| Crystal | Symmetry | Functional | Result |
|---|---|---|---|
| TlTeO₃F | P2₁/m, No. 11 | r²SCAN+D3(BJ) | hole mass (harmonic mean over directions) 1.197 m_e; highest zone-centre vibration of the computed cell 793.4 cm⁻¹ |
| CoPSe (cobalt phosphoselenide) | Pmn2₁, No. 31 | DFT-r2SCAN | volume 14.9 Å³/atom |